DFT results

* tetragonal ZrPd₆In in #123, niobium-on-zirconium substitution (NbZr), 1 in 4: PBEsol (remark: doubtful: the average over energy may be far from the value at the Fermi level itself, and can even change the other way) DOS near EF (about ±0.4 eV) 0.412 states/eV per atom
* orthorhombic WS₂ in #31: r²SCAN+rVV10 (remark: doubtful: it includes the strain energy of another functional's geometry) formation energy per atom -0.80 eV per atom [expt.: WS2 (hexagonal, P63/mmc): formation enthalpy = -259.4 kJ/mol (298 K)]
* InGeS₃, tellurium-on-sulfur substitution (TeS) in a sheet, 16.7% Te: HISS (remark: doubtful) EA 4.19 eV
* hexagonal Hf₂GaN (10-10) in #194, 8.3 Å film: r²SCAN+SOC (remark: doubtful: it includes the strain energy of another functional's geometry) surface energy σ 2.39 J/m²